Computed values

| Compound | Symmetry | Functional | Result | expt. |
|---|---|---|---|---|
| Li4InO2 | R-3m | r2SCAN+rVV10 | magnetic moment 0.00 Bohr magnetons per atom | - |
| tephroite (manganese(II) orthosilicate) | - | DFT (r2SCAN) | largest local moment 4.21 Bohr magnetons; magnetization 0.00 T; energy gain of the FM state over the most stable alternative spin configuration -38 meV per magnetic atom | ordered moment = 2.56 μB (tephroite, single crystal, for Mn, 20 K, M1 site, antiferromagnetic component, in applied magnetic field, polarized neutron diffraction) |
| triclinic La$_{5}$Cu$_{4}$GaAl$_{15}$ | P1, triclinic | DFT (r2SCAN) | V/N 19.8 Å³ per atom | - |
| Y2W2O7 | C2/m | r2SCAN+U | rigidity modulus 96 GPa; modulus of elasticity in tension 246 GPa | - |
| monoclinic Ag$_{2}$IrGa | P2/m, monoclinic | DFT (r2SCAN) | formation energy per atom -0.14 eV/atom | - |
| rhombohedral SZO (01$\bar{1}$2) | R$\bar{3}$c, rhombohedral | DFT (r2SCAN) | surface energy per unit area 1.22 J/m2 | - |
| cubic ZrNbF$_{6}$ | Fm$\bar{3}$m, cubic | DFT (r2SCAN) | density ρ 3.32 g/cm3; formation energy ΔE$_{cp}$ relative to the most competing phases 211 meV atom⁻¹; cohesive energy per atom 5.55 eV/atom | - |
| BiSb2Se5 | C2/m | r2SCAN+rVV10 | density ρ 6.19 g/cm3; formation energy ΔE$_{cp}$ relative to the most competing phases 28 meV atom⁻¹; cohesive energy per atom 3.00 eV/atom | - |